Calculated properties

crystal  space group  theory  electronic permittivity by r2SCAN
Ba5H30K6Li4Mg5  R3m, no. 160  r2SCAN meta-GGA  3.64
AsGe2MgP3Zn  P1, no. 1  r2SCAN meta-GGA  9.99